Q: What does rev-vdW-DF2 with HSE06 band edges give for a Na(Sn) center in rutile SnO2 (atoms exchanged with reservoirs of the pure elements) (remark: not checked against measurements)?
A: The ΔH_f (E_F = E_VBM + E_g/2) is 7.11 eV and the most stable charge state with the Fermi level at midgap is -1 e.

Q: What does ωB97X-D3(BJ) give for gaseous GaCl2(NEtMe)⁻ (doublet, anion of: dichloro(ethylmethylamido)gallium)?
A: The Ga–Cl distance (center to ligand) is 2.279 Å, the Ga–N interatomic distance is 1.902 Å, the Cl-Ga-Cl bond angle is 109 degrees, the minimum Cl-Ga-N angle is 105 degrees and the ∠(Cl–Ga–N)_max is 106 degrees.